DFT results

bare Si-Co-Si-terminated CoSi2(111) surface, tetrakis(dimethylamido)hafnium adsorbed on a full inhibitor layer of aniline (bound by aniline → C6H6N* + H*; 3.6 per nm²), 1.10 nm² supercell by transition-state theory on rev-vdW-DF2//r²SCAN+rVV10 (remark: not checked against measurements; with estimated vibrations) -> log10 of the rate constant of molecular desorption in s⁻¹ (150 °C) 12.7
clean tungsten (110) surface, H2 adsorbed on a full inhibitor layer of diethyl sulfide (bound by Et2S → C2H5S* + C2H5*; 2.7 per nm²), 1.48 nm² supercell by transition-state theory on optB88-vdW//r²SCAN+rVV10 (remark: r2SCAN+rVV10 missed its lab check on layers' densities and losses; the reference surface relaxed to a lower form) -> log10 of the rate constant of molecular desorption in s⁻¹ (150 °C) 11.1, log10 of the rate constant of molecular desorption in s⁻¹ (250 °C) 11.0, log10 of the rate constant of molecular desorption in s⁻¹ (350 °C) 11.0, log10 of the rate constant of molecular desorption in s⁻¹ (450 °C) 10.9
Si(100)-(2×1), with one H on each dimer atom, carrying the product of Ru(dmbd)(CO)3 → Ru(dmbd)(CO)2* + CO, H2 adsorbed, 1.18 nm² supercell by transition-state theory on rev-vdW-DF2//r²SCAN+rVV10 (remark: not checked against measurements) -> log10 of the rate constant of molecular desorption in s⁻¹ (150 °C) 12.8, log10 of the rate constant of molecular desorption in s⁻¹ (250 °C) 12.8, log10 of the rate constant of molecular desorption in s⁻¹ (350 °C) 12.7, log10 of the rate constant of molecular desorption in s⁻¹ (450 °C) 12.7
clean copper (111) surface, (tert-butylimido)tris(dimethylamido)tantalum adsorbed on a full inhibitor layer of aniline (bound by aniline → C6H6N* + ½ H2; 5.4 per nm²), less one molecule per cell,, 1.48 nm² supercell by transition-state theory on optB88-vdW//r²SCAN+rVV10 (remark: not checked against measurements; with estimated vibrations) -> log10 of the rate constant of molecular desorption in s⁻¹ (150 °C) 10.1, log10 of the rate constant of molecular desorption in s⁻¹ (250 °C) 12.0
hydroxylated monoclinic ZrO2(-111), with 4.5 bridging OH per nm², carrying the product of O-H* + MoCp2H2 → O-MoH2(C5H5)* + CpH, H2 adsorbed, 1.33 nm² supercell by transition-state theory on r²SCAN+rVV10 (remark: not checked against measurements) -> log10 of the rate constant of molecular desorption in s⁻¹ (150 °C) 12.9, log10 of the rate constant of molecular desorption in s⁻¹ (450 °C) 13.2
bare TaN(100), cubic phase, distorted, H2O adsorbed on a full inhibitor layer of butylphosphonic acid (bound by BuPO3H2 → PC4H10O3* + ½ H2; 5.2 per nm²), 1.54 nm² supercell by transition-state theory on rev-vdW-DF2//r²SCAN+rVV10 (remark: r2SCAN+rVV10 missed its lab check on layers' densities and losses; the ideal slab's distortion is peculiar to this cell; the reference surface relaxed to a lower form) -> log10 of the rate constant of molecular desorption in s⁻¹ (250 °C) 13.0, log10 of the rate constant of molecular desorption in s⁻¹ (350 °C) 13.0, log10 of the rate constant of molecular desorption in s⁻¹ (450 °C) 12.9
non-crystalline Al2O3 with an areal fluorine density of 7.2 atoms nm⁻², MoCl5 adsorbed on a full inhibitor layer of aniline (bound by aniline → aniline*; 0.9 per nm²), 1.11 nm² supercell by transition-state theory on rev-vdW-DF2//r²SCAN+rVV10 (remark: not checked against measurements; one patch of a glass that a learned potential made; the slab has a lower form; with estimated vibrations) -> log10 of the rate constant of molecular desorption in s⁻¹ (250 °C) 11.7
a-HfO2 (6.7 OH/nm²), tetrakis(ethylmethylamido)hafnium adsorbed on a full inhibitor layer of ethanol (bound by EtOH + OH* → C2H5O* + H2O; 5.9 per nm²), 1.19 nm² supercell by transition-state theory on rev-vdW-DF2//r²SCAN+rVV10 (remark: not checked against measurements; crowded by its periodic images; one patch of a glass that a learned potential made; with estimated vibrations) -> log10 of the rate constant of molecular desorption in s⁻¹ (150 °C) 11.8
bare TiN(100), dicarbonyl(methylcyclopentadienyl)(nitrosyl)molybdenum adsorbed on a full inhibitor layer of bis(dimethylamino)dimethylsilane (bound by SiMe2(NMe2)2 → SiC4H12N* + C2H6N*; 1.1 per nm²), 1.78 nm² cell by transition-state theory on rev-vdW-DF2//r²SCAN+rVV10 (remark: not checked against measurements; it binds more strongly between the inhibitors; with estimated vibrations) -> log10 of the rate constant of molecular desorption in s⁻¹ (150 °C) 8.6
amorphous MoO3 slab with 4.1 OH per nm², standing in for the native oxide on Mo, on which O-H* + MoF6 → O-MoF5* + HF has taken place, H2 adsorbed, 1.46 nm² supercell by transition-state theory on ωB97M-V//r²SCAN+rVV10 (remark: not checked against measurements; one patch of a glass that a learned potential made; the precursor's own reaction is doubtful) -> log10 of the rate constant of molecular desorption in s⁻¹ (150 °C) 12.5, log10 of the rate constant of molecular desorption in s⁻¹ (250 °C) 12.5, log10 of the rate constant of molecular desorption in s⁻¹ (350 °C) 12.5, log10 of the rate constant of molecular desorption in s⁻¹ (450 °C) 12.5
a-SiO2 (4.1 OH/nm²), HfCl4 adsorbed on a full inhibitor layer of octylphosphonic acid (bound by OctPO3H2 + OH* → PC8H18O3* + H2O; 4.1 per nm²), 1.45 nm² supercell by transition-state theory on rev-vdW-DF2//r²SCAN+rVV10 (remark: not checked against measurements; one patch of a glass that a learned potential made; the slab has a lower form; with estimated vibrations) -> log10 of the rate constant of molecular desorption in s⁻¹ (150 °C) 12.7
amorphous TiO2 surface with 4.1 OH groups per nm² after tetrakis(dimethylamido)molybdenum reacts with O-H* to form O-Mo(NMe2)3* and release dimethylamine, H2 adsorbed, 1.46 nm² supercell by transition-state theory on HSE06-D3(BJ)//r²SCAN+rVV10 (remark: not checked against measurements; one patch of a glass that a learned potential made; the precursor's own reaction is doubtful) -> log10 of the rate constant of molecular desorption in s⁻¹ (150 °C) 12.6, log10 of the rate constant of molecular desorption in s⁻¹ (250 °C) 12.6, log10 of the rate constant of molecular desorption in s⁻¹ (350 °C) 12.6, log10 of the rate constant of molecular desorption in s⁻¹ (450 °C) 12.5
0.50 ML O/Mo(110) in the (2×1) phase (3-fold hollow sites), tetrakis(dimethylamido)hafnium adsorbed on a full inhibitor layer of aniline (bound by aniline → C6H6N* + ½ H2; 3.9 per nm²), less one molecule per cell,, 1.82 nm² supercell by transition-state theory on rev-vdW-DF2//r²SCAN+rVV10 (remark: not checked against measurements; with estimated vibrations) -> log10 of the rate constant of molecular desorption in s⁻¹ (150 °C) 11.8
clean ruthenium (0001) surface, (2,4-dimethylpentadienyl)(ethylcyclopentadienyl)ruthenium adsorbed on a full inhibitor layer of ethanol (bound by EtOH → C2H5O* + ½ H2; 5.7 per nm²), less one molecule per cell,, 1.57 nm² supercell by transition-state theory on r²SCAN+rVV10 (remark: not checked against measurements; with estimated vibrations) -> log10 of the rate constant of molecular desorption in s⁻¹ (150 °C) 12.5
hydroxylated hexagonal La2O3(0001), with 10.0 OH per nm², tetrakis(dimethylamido)hafnium adsorbed on a full inhibitor layer of aniline (bound by aniline + OH* → C6H6N* + H2O; 3.3 per nm²), 1.20 nm² cell by transition-state theory on rev-vdW-DF2//r²SCAN+rVV10 (remark: not checked against measurements; the slab has a lower form; the surface has many forms, and lower ones may exist; with estimated vibrations) -> log10 of the rate constant of molecular desorption in s⁻¹ (150 °C) 12.5
amorphous RuO2 film on Ru(0001) bearing 3.8 OH/nm² (model of the native oxide on Ru), bis(ethylcyclopentadienyl)ruthenium adsorbed on a full inhibitor layer of butanethiol (bound by BuSH + OH* → C4H9S* + H2O; 3.8 per nm²), 1.57 nm² supercell by transition-state theory on rev-vdW-DF2//r²SCAN+rVV10 (remark: not checked against measurements; its electronic state is in doubt; one patch of a glass that a learned potential made; with estimated vibrations) -> log10 of the rate constant of molecular desorption in s⁻¹ (150 °C) 12.4
non-crystalline Si3N4 with 4.3 surface NH2 and 4.3 surface NH per square nanometer, bis(ethylcyclopentadienyl)ruthenium adsorbed on a full inhibitor layer of octylphosphonic acid (bound by OctPO3H2 + NH2* → PC8H18O3* + NH3; 4.3 per nm²), less one molecule per cell,, 1.16 nm² supercell by transition-state theory on r²SCAN+rVV10 (remark: not checked against measurements; one patch of a glass that a learned potential made; the reference layer relaxed to a lower form; the slab has a lower form; with estimated vibrations) -> log10 of the rate constant of molecular desorption in s⁻¹ (150 °C) 12.4
H-terminated 4H-SiC(0001) (one H per surface Si atom), RuO4 adsorbed, 0.98 nm² supercell by transition-state theory on HSE06-D3(BJ)//r²SCAN+rVV10 (remark: not checked against measurements; on the hexagonally stacked one of this polytype's two terraces) -> log10 of the rate constant of molecular desorption in s⁻¹ (150 °C) 11.4, log10 of the rate constant of molecular desorption in s⁻¹ (250 °C) 12.1, log10 of the rate constant of molecular desorption in s⁻¹ (350 °C) 12.5, log10 of the rate constant of molecular desorption in s⁻¹ (450 °C) 12.8
amorphous WO3 with 4.1 OH per nm² (a model of tungsten's native oxide), carrying the product of MoO2(acac)2 → MoO2(acac)* + acac*, H2 adsorbed, 1.46 nm² supercell by transition-state theory on rev-vdW-DF2//r²SCAN+rVV10 (remark: not checked against measurements; one patch of a glass that a learned potential made; the precursor's own reaction is doubtful) -> log10 of the rate constant of molecular desorption in s⁻¹ (150 °C) 12.8, log10 of the rate constant of molecular desorption in s⁻¹ (250 °C) 12.8, log10 of the rate constant of molecular desorption in s⁻¹ (350 °C) 12.7, log10 of the rate constant of molecular desorption in s⁻¹ (450 °C) 12.7